formula & symmetry & method & cell volume per atom [Å³ per atom] \\
\hline
CdZnO$_2$ & P$\bar{4}$m2, tetragonal & DFT (PBEsol) & 13.9 \\